Task: estimate the PW91 result for Ti2GeSi3 (space group P2).
Answer: density of states within about 0.4 eV of the Fermi level 0.353 states/eV per atom

Q: What does PBEsol give for a neutral C-site vacancy (V_C) (next to 1 Mo and 3 Si) in HfMoSi2C4 (space group P3m1) (32-atom cell) (remark: doubtful)?
A: The density of states within about 0.4 eV of the Fermi level is 0.233 states/eV per atom.

Task: estimate the r2SCAN result for a Bi substitutional on Ge (Bi_Ge) (site 1 of 4) in Sn2Si3CGe4 (space group Imm2) (12.5% Bi).
Answer: density of states within about 0.4 eV of the Fermi level 0.113 states/eV per atom

Task: estimate the r2SCAN result for a C substitutional on N (C_N) (next to 1 Nb and 5 Ti) in Ti3NbN4 (space group Cmmm) (25% C).
Answer: density of states within about 0.4 eV of the Fermi level 0.354 states/eV per atom